r2SCAN+D4 gives the (100) surface of MgO in P42/mnm (5.6 Å film) a valence band maximum below the vacuum level of 6.0 eV. In the lab, MgO (rock-salt, Fm-3m) shows an ionisation energy of 6.7 eV ((100) face).

DFT (PBEsol) predicts that the (100) surface of PbRuO4 in P-421m (4.7 Å film) has a valence band maximum below the vacuum level of 5.4 eV.

DFT (PBE) predicts that the trigonal SnSi$_{5}$C$_{6}$(10-10) surface in P31m, no. 157 (slab thickness = 4.8 Å) has a valence band maximum below the vacuum level of 5.3 eV.

DFT-LDA predicts that a sheet of rhombohedral Sb$_{2}$SeTe$_{2}$ in R3m, no. 160 (2 layers thick) (remark: doubtful) has a valence band maximum below the vacuum level of 4.7 eV.